Calculated properties

With DFT-PBEsol, we obtain for ZnFe2Se4 (Fd-3m, cubic) (NM calculation) (remark: doubtful) a density of states within about 0.4 eV of the Fermi energy of 1.042 states/eV per atom. Calculations on GePb2C2 (R3m, rhombohedral) with rVV10 yield a unit-cell edge length a of 3.893 Å, a c of 51.37 Å, a density of 7.554 g cm⁻³, a mean NN distance of 2.116 Å, a d_min(Ge–first shell) of 1.973 Å and a longest center-to-vertex distance in the Ge coordination polyhedron of 2.484 Å. With DFT-PBE, we obtain for CsAu2Cl3 (Cmcm) (remark: doubtful) a hole effective mass m_h* harmonically averaged over directions of 1.050 m_0. With rSCAN, we obtain for SnSTe (R3m, rhombohedral) (pressurized to 2 GPa) a density of states within about 0.2 eV of the Fermi energy of 0.547 states/eV per atom and an average v_F of 6.758 10⁵ m/s.